Task: estimate the HSE result for interstitial Co in diamond cubic Si (Fd-3m) (charge 0, spin 1/2, about D3d symmetry, nucleus: Si with 4 Si at 2.33 to 2.36 Å, 4.49 Å from the atom with the most spin, mean of 6 alike) (remark: not HSE06's ground state; the isotropic part lacks core polarization).
Answer: isotropic hyperfine interaction with the ²⁹Si nucleus -2.22 MHz and ²⁹Si anisotropic HFCC A_aniso (A∥ = A_iso + 2A_aniso) -0.44 MHz